First-principles data

| compound | system | functional | remark | result |
|---|---|---|---|---|
| a-Al2O3/bixbyite In2O3(001) | O atom (bonded to 1 Al at 1.73 Å and 2 In at 2.16 to 2.23 Å; 0.2 Å into the amorphous Al2O3 from the interface) in a stack | HSE06 ΔSCF | atoms' shifts narrowly missed their lab check; one small model of the interface; includes this model's interface dipole | core-level O 1s binding-energy shift (relative to the mean line inside the bixbyite In2O3) -0.25 eV |
| amorphous InGaZnO4 (cooled at 3 K/ps) | O atom (neighbours Zn at 1.88 Å (which has 4 O), Ga at 1.93 Å (5 O), Zn at 1.93 Å (4 O)), defect-free, quenched sample 3 | LAK ΔSCF on r²SCAN geometries | not checked against measurements; a learned potential made the glass | core-electron binding energy shift ΔCEBE of O 1s from the O mean in the defect-free film -0.45 eV |
| hydroxylated monoclinic HfO2 (-111) facet with 2.3 terminal OH and 2.3 μ-OH groups per nm² | O atom (in C8H8O2Ru; bonded to C) of the adsorbed product of the step Ru(chd)(CO)3 → Ru(chd)(CO)2* + CO (chd = 1,3-cyclohexadiene), areal coverage of 0.76 per square nanometer | r²SCAN ΔSCF on r²SCAN+rVV10 geometries | not checked against measurements; the product may have lower forms | core-level O 1s binding-energy shift (relative to O bonded to C in gaseous Ru(chd)(CO)3) -1.05 eV; initial-state part of the O 1s shift (relative to O bonded to C in gaseous Ru(chd)(CO)3) -0.15 eV; final-state (screening) part of the O 1s shift (relative to O bonded to C in gaseous Ru(chd)(CO)3) -0.90 eV |
| Ru(0001)-(2×2) with 0.25 ML of O in hcp sites | O atom (bonded to H and C; donating an H bond to O) of intact adsorbed acetic acid, areal coverage of 0.99 per square nanometer | r²SCAN ΔSCF on r²SCAN+rVV10 geometries | not checked against measurements | O 1s CLS with the bare substrate's work function added, vs. gaseous AcOH (O site bonded to H and C) -1.64 eV; initial-state part of the O 1s shift (relative to O bonded to H and C in gaseous AcOH, after adding the adsorbate-free surface's work function) 1.02 eV; final-state (screening) part of the O 1s shift (relative to O bonded to H and C in gaseous AcOH, after adding the adsorbate-free surface's work function) -2.66 eV |
| α-cristobalite SiO2(101) with 4.9 single silanols per nm² | O atom (in CH2O; bonded to C, and to Si of the surface) of reacted HCHO (turned into CH3O2 (with OH from the slab, on Si)), coverage 0.61 per nm² | HSE06 ΔSCF on r²SCAN+rVV10 geometries | not checked against measurements; other products may be lower | O 1s core-level shift (CLS) from the line of O bound to C in gas-phase HCHO -1.33 eV |
| amorphous InGaO_x (In/Ga = 3/1) | O atom (of a hydroxyl; neighbours In at 2.12 Å (which has 5 O), In at 2.28 Å (6 O), In at 2.30 Å (6 O); H at 0.987 Å; 0.99 Å from the defect) at interstitial H (charge +1; as a hydroxyl; nearest metals In at 2.4 Å, Ga at 2.7 Å, In at 2.7 Å, In at 2.8 Å and In at 2.9 Å) | LAK ΔSCF on r²SCAN geometries | a learned potential made the glass; without the cell's charged background, about 0.2 eV higher per unit of positive charge | core-electron binding energy shift ΔCEBE of O 1s from the O mean in the defect-free film 1.75 eV |
| uncovered, distorted (100) face of TaN in its cubic phase | O atom (bonded to H and C, and to Ta of the surface) of intact adsorbed iPrOH, areal coverage of 0.65 per square nanometer | PBEsol ΔSCF on r²SCAN+rVV10 geometries | not checked against measurements; the thin slab distorts; the surface is metastable, as it has a lower form; the slab is probably too thin, so it may be 0.4 eV off | core-level O 1s binding-energy shift (relative to O bonded to H and C in gaseous iPrOH, after adding the adsorbate-free surface's work function) -0.79 eV |
| 4H-SiC(11-20) surface covered with nitrided SiO2 | O atom (bonded to 2 Si at 1.61 to 1.63 Å with an angle of 156°; 5.4 Å into the amorphous SiO2 from the interface) in a stack | HSE06 ΔSCF | atoms' shifts narrowly missed their lab check; one small model of the interface | E_B − ⟨E_B⟩ for O 1s (average taken inside the amorphous SiO2) 0.14 eV |
| amorphous Al2O3 on ZnO(11-20) | O atom (bonded to 4 Zn at 1.97 to 1.98 Å; 5.6 Å into the ZnO from the interface) in a stack | HSE06 ΔSCF | atoms' shifts narrowly missed their lab check; one small model of the interface | O 1s CLS vs. mean BE inside ZnO -0.01 eV |
| O1 Zn1 | H–H defect pair (H_i–H_i), charge 0, atom: O with 4 Zn at 1.96 to 2.01 Å, 2.2 Å from the defect | HSE06 ΔSCF on r²SCAN geometries | such values missed their lab check | ΔBE(O 1s) vs. defect-free bulk -0.16 eV |
| amorphous oxide with a metal composition of In:Ga:Zn = 1:1:4 | O atom (neighbours Zn at 1.94 Å (which has 4 O), Zn at 2.07 Å (4 O), Zn at 2.10 Å (4 O), In at 2.18 Å (4 O); 1.91 Å from the defect) at an O vacancy holding one H (charge -1; as H on metal; the missing O was bonded to 4 Zn; nearest metals Zn at 1.9 Å, Zn at 2.1 Å, Zn at 2.1 Å, Zn at 2.8 Å and Zn at 3.0 Å) | LAK ΔSCF on r²SCAN geometries | not checked against measurements; a learned potential made the glass; it may ionize in a larger cell; metals trap two of the electrons, and in HSE06 such forms are almost never as stable as charge +1; without the cell's charged background, about 0.2 eV higher per unit of positive charge | core-electron binding energy shift ΔCEBE of O 1s from the O mean in the defect-free film -0.96 eV |
| adsorbate-free Al(111) | O atom (bonded to 3 Al of the surface; one of 3 alike) of reacted O3 (split into 3 × O (on Al)), areal coverage of 0.91 per square nanometer | r²SCAN ΔSCF on r²SCAN+rVV10 geometries | not checked against measurements; other products may be lower | O 1s core-level shift (CLS) in binding energy from O bonded to O in the free O3 molecule, after addition of the adsorbate-free work function -6.55 eV; O 1s XPS shift, initial-state part (ref. O bonded to O in O3 gas, Φ of adsorbate-free surface added) -2.89 eV; final-state contribution ΔE_final to the O 1s BE shift from O bonded to a neighboring O in gaseous O3 (vacuum-referenced by adding the adsorbate-free surface's work function) -3.66 eV |
| SiO2-on-silicon system with (110) substrate orientation | O atom (bonded to 2 Si at 1.62 to 1.64 Å with an angle of 127°; 2.3 Å from the defect's centre; 2.3 Å into the amorphous SiO2 from the interface) at an O vacancy (charge 0; 0.6 Å into the amorphous SiO2 from the interface) in a stack | PBEsol ΔSCF on HSE06 geometries | atoms' shifts narrowly missed their lab check; one small model of the interface | O 1s core-level shift with respect to the mean binding energy in the interior of a-SiO2 without the defect -0.54 eV; initial-state contribution to the O 1s core-level shift relative to the mean line position inside defect-free amorphous SiO2 0.06 eV; core-hole screening part of the oxygen 1s XPS peak shift from the mean position inside the defect-free amorphous SiO2 layer -0.60 eV |
| amorphous oxide with a metal composition of In:Ga:Zn = 1:2:1 | O atom (neighbours Ga at 1.85 Å (which has 3 O), In at 2.10 Å (5 O), In at 2.22 Å (6 O); 2.73 Å from the defect) at an O vacancy holding one H (charge +1; as H on metal; the missing O was bonded to 1 In, 1 Ga and 1 Zn; nearest metals Ga at 1.7 Å, Zn at 1.9 Å, In at 2.9 Å, Zn at 3.5 Å and Ga at 3.5 Å) | LAK ΔSCF on r²SCAN geometries | not checked against measurements; a learned potential made the glass; includes a lasting rearrangement of the glass; without the cell's charged background, about 0.2 eV higher per unit of positive charge | core-electron binding energy shift ΔCEBE of O 1s from the O mean in the defect-free film 0.03 eV |
| amorphous HfO2 film with W(110) top and bottom electrodes and 6.2 × 10¹⁴ cm⁻² of extra oxygen | O atom (bonded to 2 W at 2.15 to 2.16 Å and 2 Hf at 2.21 to 2.35 Å; 1.6 Å into the amorphous HfO2 from the electrode's outer plane) in a stack | LAK ΔSCF on r²SCAN geometries | atoms' shifts narrowly missed their lab check; one small model of the interface; the stack has a lower, rebuilt form; the shift's zero is unsure by a few tenths of an eV | ΔBE(O 1s) vs. the mean in amorphous HfO2 at 3–5.5 Å from the metal -0.52 eV |
| stack of HfO2 (monoclinic, (010) orientation) between TiN(001) electrodes with its oxygen content raised by 3.7 atoms/nm² | O atom (bonded to 1 Ti at 1.95 Å and 2 Hf at 2.12 to 2.21 Å; 3.1 Å from the defect's centre; 2.1 Å into the monoclinic HfO2(010) from the electrode's outer plane) at C on N's site (in the electrode's outer plane) in a stack | LAK ΔSCF on r²SCAN geometries | atoms' shifts narrowly missed their lab check; one small model of the interface | O 1s BE shift vs. the same atom without the defect -0.02 eV |
| adsorbate-free Ir(111) | O atom (in Cl3MoO; bonded to Mo, and to Ir of the surface) of reacted MoOCl4 (split into Cl3MoO (on Ir) and Cl (on Ir)), areal coverage of 0.98 per square nanometer | RPBE ΔSCF on r²SCAN+rVV10 geometries | not checked against measurements; other products may be lower | O 1s XPS chemical shift referenced to O bonded to Mo in the free MoOCl4 molecule after addition of the adsorbate-free surface's work function -3.37 eV |
| amorphous InZnO_x (In/Zn = 1/5) | O atom (of those within 4 Å) whose 1s level changes most at an O vacancy holding one H (charge +1) | LAK ΔSCF on r²SCAN geometries | not checked against measurements; a learned potential made the glass; without the cell's charged background, about 0.2 eV higher per unit of positive charge; some sites include a lasting rearrangement of the glass | mean O 1s core-level binding-energy shift over 6 sites (relative to the O mean in the defect-free film) -0.01 eV; O 1s core-level shift (CLS) from the mean O 1s BE of the defect-free film, minimum across 6 sites -0.84 eV; shift in O 1s core-electron binding energy (ΔCEBE) from the O average of the film without defects, maximum of 6 sites 0.63 eV |
| amorphous oxide with a metal composition of In:Ga:Zn = 1:3:6 | O atom (neighbours Zn at 1.89 Å (which has 4 O), Zn at 1.96 Å (4 O), In at 2.05 Å (6 O)), quenched, defect-free, sample ID 4 | LAK ΔSCF on r²SCAN geometries | not checked against measurements; a learned potential made the glass | core-electron binding energy shift ΔCEBE of O 1s from the O mean in the defect-free film -0.57 eV |
| Si(001)-supported HfO2/SiO2 containing La dopants | O atom (bonded to 2 Si at 1.65 to 1.66 Å with an angle of 140°; 1.7 Å from the defect's centre; at the Si/SiO2 interface at the channel's lower face) at a Si dangling bond (backed by two Si and one O) (charge 0; spin moment 1 μB; 0.4 Å into the Si from the Si/SiO2 interface at the channel's lower face) in a stack | PBEsol ΔSCF on HSE06 geometries | atoms' shifts narrowly missed their lab check; one small model of the interface; the mean of any spin-split line | O 1s BE shift vs. the same atom without the defect -0.09 eV |
| amorphous Al2O3/amorphous In3GaZn2O8 heterostructure | O atom (bonded to 1 N at 1.54 Å and 2 Al at 1.79 to 1.80 Å; bonded to the added N; 4.3 Å into the amorphous Al2O3 from the interface) at an O vacancy with added N (charge +1; 5.2 Å into the amorphous Al2O3 from the interface) in a stack | r²SCAN ΔSCF on HSE06 geometries | atoms' shifts narrowly missed their lab check; one small model of the interface; includes a wider rearrangement of the stack | O 1s BE shift vs. the same atom without the defect 1.57 eV |
| Mg1 O1 | Ti-for-Mg substitution, charge +2, atom: O with 1 Ti at 1.99 Å and 5 Mg at 2.15 to 2.27 Å, 2.0 Å from the defect | HSE06 ΔSCF on r²SCAN geometries | such values missed their lab check | ΔBE(O 1s) vs. defect-free bulk 1.43 eV |
| alpha-Al2O3 | Ni-for-Al substitution, charge +1, atom: O with 3 Al at 1.88 to 2.00 Å and 1 Ni at 1.90 Å, 1.9 Å from the defect | HSE06 ΔSCF on r²SCAN geometries | such values missed their lab check | ΔBE(O 1s) vs. defect-free bulk 0.68 eV |
| amorphous In-Ga oxide (In:Ga = 1:2) | O atom (neighbours Ga at 1.81 Å (which has 4 O), Ga at 1.91 Å (4 O), In at 2.14 Å (5 O); 2.56 Å from the defect) at an O vacancy holding one H (charge +1; as H on metal; the missing O was bonded to 1 In and 2 Ga; nearest metals Ga at 1.9 Å, Ga at 2.0 Å, In at 2.3 Å, In at 3.3 Å and Ga at 3.5 Å) | r²SCAN ΔSCF | not checked against measurements; a learned potential made the glass; without the cell's charged background, about 0.2 eV higher per unit of positive charge | core-electron binding energy shift ΔCEBE of O 1s from the O mean in the defect-free film 0.33 eV |
| amorphous oxide with a metal composition of In:Ga:Zn = 2:2:1 | O atom (of a hydroxyl; neighbours Ga at 1.86 Å (which has 4 O), In at 2.09 Å (6 O); H at 1.034 Å; 1.03 Å from the defect) at interstitial H (charge +1; as a hydroxyl; nearest metals Ga at 2.5 Å, Ga at 2.5 Å, In at 2.6 Å, Ga at 2.7 Å and In at 3.1 Å) | LAK ΔSCF on r²SCAN geometries | a learned potential made the glass; without the cell's charged background, about 0.2 eV higher per unit of positive charge | core-electron binding energy shift ΔCEBE of O 1s from the O mean in the defect-free film 1.13 eV |
| Al2O3 on the In-terminated InAs(001) surface | O atom (bonded to 3 Al at 1.81 to 1.92 Å; 5.3 Å into the amorphous Al2O3 from the interface) in a stack | PBEsol ΔSCF on HSE06 geometries | atoms' shifts narrowly missed their lab check; one small model of the interface | E_B − ⟨E_B⟩ for O 1s (average taken inside the amorphous Al2O3) 0.01 eV; O 1s XPS shift (initial-state part, referenced to the average peak position inside the amorphous Al2O3 film) 0.13 eV; final-state part of the O 1s CLS (vs. a-Al2O3 interior mean) -0.12 eV |
| clean C54-TiSi2(001) | O atom (bonded to H and C, and to Ti of the surface) of intact adsorbed acetylacetone (enol), areal coverage of 0.64 per square nanometer | RPBE ΔSCF on r²SCAN+rVV10 geometries | not checked against measurements; the thin slab distorts; the surface is metastable, as it has a lower form | core-level O 1s binding-energy shift (relative to O bonded to H and C in gaseous Hacac, after adding the adsorbate-free surface's work function) -1.72 eV |
| bare Si(100), with buckled dimers (p(2×2)) | O atom (bonded to H and C, and to Si of the surface) of intact adsorbed MeOH, coverage 0.85 per nm² | HSE06 ΔSCF on r²SCAN+rVV10 geometries | not checked against measurements | O 1s core-level shift relative to O bonded to H and C in gas-phase methanol 0.95 eV |
| m-HfO2(001)/a-SiO2 heterostructure | O atom (bonded to 3 Hf at 2.07 to 2.10 Å; 2.8 Å from the defect's centre; 3.2 Å into the monoclinic HfO2 from the interface) at an O vacancy with added 2 H (charge 0; 1.2 Å into the monoclinic HfO2 from the interface) in a stack | r²SCAN ΔSCF on HSE06 geometries | atoms' shifts narrowly missed their lab check; one small model of the interface | O 1s XPS peak shift on the binding-energy scale, measured from the mean position inside the defect-free monoclinic-phase HfO2 0.04 eV |
| amorphous In-Zn oxide (In:Zn = 1:3) | O atom (neighbours Zn at 1.94 Å (which has 3 O), Zn at 1.95 Å (4 O), In at 2.10 Å (6 O), Zn at 2.16 Å (4 O); 2.48 Å from the defect) at interstitial H (charge -1; as H on metal; nearest metals Zn at 1.7 Å, Zn at 1.8 Å, Zn at 2.5 Å, Zn at 2.6 Å and Zn at 3.0 Å) | LAK ΔSCF on r²SCAN geometries | not checked against measurements; a learned potential made the glass; usually not the lowest form at this charge; includes a lasting rearrangement of the glass; without the cell's charged background, about 0.2 eV higher per unit of positive charge | core-electron binding energy shift ΔCEBE of O 1s from the O mean in the defect-free film -0.49 eV |
| adsorbate-free Cu(111) | O atom (in MoO2; bonded to Mo, and to Cu of the surface) of the adsorbed product of the step MoO2Cl* → MoO2* + Cl* (earlier: MoO2Cl2 dissociates at its bond to Cl), areal coverage of 1.14 per square nanometer | PBEsol ΔSCF on r²SCAN+rVV10 geometries | not checked against measurements; the product may have lower forms | O 1s XPS chemical shift referenced to O bonded to Mo in the free MoO2Cl2 molecule after addition of the adsorbate-free surface's work function -3.83 eV |
| amorphous oxide with a metal composition of In:Ga:Zn = 4:2:3 | O atom (neighbours In at 2.10 Å (which has 5 O), In at 2.18 Å (5 O), In at 2.18 Å (5 O), In at 2.52 Å (6 O); 2.43 Å from the defect) at an O vacancy holding two H (charge 0; as two H on metals; the missing O was bonded to 3 In; nearest metals In at 1.9 Å, In at 2.2 Å, In at 2.3 Å, Zn at 2.9 Å and Zn at 3.2 Å) | r²SCAN ΔSCF | not checked against measurements; a learned potential made the glass | core-electron binding energy shift ΔCEBE of O 1s from the O mean in the defect-free film -0.73 eV |